We ran r2SCAN with HSE06 band edges on Hf at the Sc position (Hf_Sc) in hexagonal scandium selenite (P6_3/m, hexagonal) (in the growth regime where the defect forms most readily) and found that its E_form (EF at midgap) is 0.81 eV.
We ran HSE06+SOC on p-type conduction in monoclinic La2BiO5 (P2_1/c, monoclinic) and found that its 600 K Seebeck coefficient when doped to 1e+18 carriers per cubic centimeter is -4 uV/K.
We ran r2SCAN+SOC on trigonal MgNb3Co8 (P3m1, trigonal) and found that its magnetocrystalline anisotropy constant is 0.095 MJ/m³ and its magneto-crystalline anisotropy energy E_MCA is 0.012 meV per magnetic atom.
When triclinic BaAl2GeS6 (P1, triclinic) is calculated with r2SCAN, the root-mean-square displacement of Ba along one axis at 298 K is 0.151 angstrom, the root-mean-square displacement of Al along one axis at 298 K is 0.100 angstrom, the root-mean-square displacement of Ge along one axis at 298 K is 0.096 angstrom and the root-mean-square displacement of S along one axis at 298 K is 0.109 angstrom.
When F at the O position (F_O) in orthorhombic strontium hafnate (Pnma, orthorhombic) (Wyckoff position 4c at (0.48, 0.25, 0.57)) is calculated with r2SCAN with HSE06 band edges (remark: further charges may be stable), the (1+/1−) level relative to the valence band maximum is 5.83 eV and the (1+/1−) level's depth below the conduction band minimum is 0.03 eV.
We ran r2SCAN with HSE06 band edges on W at the Sb position (W_Sb) in weberite-type calcium pyroantimonate (Wyckoff position 4b at (0, 0, 0.5), most favourable chemical potential limit for the defect) (remark: further charges may be stable) and found that its E_f(q = +1, EF = E_VBM) is -2.33 eV.
We ran HSE06+SOC on monoclinic silicon ditelluride (P2_1/c, monoclinic) and found that its Seebeck coefficient α without doping (second most conductive axis, T = 900 K) is -42 uV/K and its zero-doping Seebeck coefficient at 600 K in the third most conductive principal direction is -36 uV/K.
We ran r2SCAN with HSE06 band edges on interstitial Ca in K2NiF4-type Ca2GeO4 (I4/mmm) (remark: further charges may be stable) and found that its (2+/0) level's depth below the conduction band minimum is 0.10 eV.
When RuOsSb4 (P2/m) is calculated with r2SCAN, the principal EFG component Vzz at the Os site is 34.7 ×10²¹ V/m² and the EFG asymmetry (Os) is 0.64.
We ran r2SCAN+rVV10 with HSE06 band edges on orthorhombic ZnAs(100) on zinc-blende BN(110) and found that its barrier height for holes going from ZnAs to BN is 2.36 eV and its barrier height for electrons going from BN to ZnAs is -2.52 eV.
When rhombohedral double perovskite Ba2BiSbO6(0001) on cubic Na2S(111) is calculated with r2SCAN+rVV10 with HSE06 band edges (remark: this method missed its lab check), the barrier height for electrons going from Na2S to Ba2BiSbO6 is -0.45 eV.
We ran r2SCAN on monoclinic Sc4CoAu (C2/c, monoclinic) and found that its principal EFG component Vzz at the Au site is -20.4 ×10²¹ V/m² and its EFG asymmetry (Au) is 0.30.
When the 193Ir Mössbauer resonance in trigonal MgIrF6 (P312, trigonal) is calculated with r2SCAN, the Ir quadrupole splitting is 7.11 mm/s, the principal EFG component Vzz at the Ir site is 46.1 ×10²¹ V/m² and the EFG asymmetry (Ir) is 0.00.
When monoclinic Ba2PtIrO6 (C2/m, monoclinic) is calculated with r2SCAN, the total magnetic moment per atom is 0.0 μ_B/atom.
When Nb on the Zn site (Nb_Zn) in trigonal barium zinc niobate (P-3m1, trigonal) (in the growth regime where the defect forms most readily) is calculated with r2SCAN with HSE06 band edges (remark: further charges may be stable), the E_f(q = +3, EF = E_VBM) is -10.30 eV, the E_f(q = +2, EF = E_VBM) is -6.49 eV, the E_f(q = +1, EF = E_VBM) is -2.58 eV and the E_f(q = 0, EF = E_VBM) is 1.24 eV.
We ran r2SCAN on monoclinic cadmium metaphosphate (C2/c, monoclinic) (for T = 300 K) and found that its κL ∥ b (within one 100 nm grain) is 1.1 W/m-K.
We ran r2SCAN with HSE06 band edges on F at the O position (F_O) in orthorhombic BaNb2O4 (Pbcm, orthorhombic) (4d site at (0.49, 0.85, 0.25), at the chemical potential limit giving the lowest defect formation energy) and found that its E_f(q = +1, EF = E_VBM) is 1.46 eV.
We ran r2SCAN+SOC on hexagonal Y2Co3Ga (P6_3/mmc, hexagonal) and found that its orbital moment μL of Y for spins parallel to the a axis is -0.013 μB.
When Sr at the La position paired with Sr at the La position (Sr_La–Sr_La) in rhombohedral LAO is calculated with HSE06 (remark: the host may rearrange around Sr_La–Sr_La(+1)), the (1+/0) level relative to the valence band maximum is 0.12 eV and the (1+/0) level's depth below the conduction band minimum is 5.35 eV.
When orthorhombic CuInO(PO4) (Pnma, orthorhombic) (for T = 600 K) is calculated with r2SCAN, the percent 4-phonon contribution to τ⁻¹ of heat-carrying phonons is 19 and the wave-like tunneling share of κL in percent is 23.
We ran r2SCAN+SOC on Ni3Pd2Pt3 (Pmmm) and found that its magnetocrystalline anisotropy constant is 1.15 MJ/m³, its magneto-crystalline anisotropy energy E_MCA is 0.26 meV per magnetic atom, its magnetocrystalline anisotropy field μ₀H_A is 6.3 T, its κ (magnetic hardness) is 2.61 and its upper bound on (BH)_max is 42 kJ/m³.
When Mg3RhAu2 (P4/mmm) is calculated with r2SCAN, the principal EFG component Vzz at the Au site is -6.50 ×10²¹ V/m², the EFG asymmetry (Au) is 0.00, the magnitude of the Au quadrupole coupling constant is 86.0 MHz and the highest Au NQR frequency is 43.0 MHz.
When In on Mg's site in Mg2InSbN4 (Pmn21) (in equilibrium with the phases into which the crystal would decompose) is calculated with r2SCAN with HSE06 band edges (remark: further charges may be stable), the E_form (EF at midgap) is -0.41 eV.
When rhombohedral Zn3Al2S6 (R3, rhombohedral) is calculated with r2SCAN (remark: signs depend on the cell's orientation), the second-order non-linear optical coefficient d11 is -1.09 pm/V.
When CaAl2Si2-type BaCd2As2 is calculated with HSE06+SOC, the undoped electrical conductivity over relaxation time at 600 K is 0.00055 ×10¹⁸ per Ω m s and the undoped electrical conductivity over relaxation time at 900 K is 0.021 ×10¹⁸ per Ω m s.
When C on N's site in amorphous Si2N2O is calculated with HSE06 (remark: this method missed its lab check in oxides; a learned potential made the glass; only 2 of 6 sites gave a value), the σ[ε_vert(+1→0) − E_VBM] over sites is 1.19 eV and the σ[ε_vert(0→+1) − E_VBM] over sites is 0.70 eV.
We ran r2SCAN on orthorhombic LuOsB2 (Pnma, orthorhombic) and found that its magnitude of the Os quadrupole coupling constant is 352 MHz, its highest Os NQR frequency is 189 MHz and its principal EFG component Vzz at the B site is 0.41 ×10²¹ V/m².
When tetragonal TiPd2Au (P4/mmm, tetragonal) is calculated with r2SCAN, the principal EFG component Vzz at the Au site is 15.9 ×10²¹ V/m², the EFG asymmetry (Au) is 0.00, the magnitude of the Au quadrupole coupling constant is 211 MHz and the highest Au NQR frequency is 105 MHz.
When tetragonal V8Pt (I4/mmm, tetragonal) is calculated with r2SCAN, the principal EFG component Vzz at the Pt site is 27.7 ×10²¹ V/m² and the EFG asymmetry (Pt) is 0.00.
When orthorhombic Nd3TaO7 (C222_1, orthorhombic) is calculated with r2SCAN, the conduction-band Fröhlich electron–phonon coupling constant is 3.29, the polaronic binding energy of a conduction electron is 236 meV and the polaron mass for holes is 6.8 mₑ.
When hexagonal TiCrNi6 (P-6m2, hexagonal) is calculated with r2SCAN+SOC, the magnetocrystalline anisotropy constant is 0.28 MJ/m³ and the magneto-crystalline anisotropy energy E_MCA is 0.16 meV per magnetic atom.
When Y2Ru3Ga4 (Fmmm) is calculated with r2SCAN+SOC, the Y orbital magnetic moment (spin quantization axis along c) is -0.005 μB, the Ga orbital magnetic moment (spin quantization axis along c) is -0.002 μB, the Y orbital magnetic moment (spin quantization axis along b) is -0.008 μB and the Ga orbital magnetic moment (spin quantization axis along b) is -0.003 μB.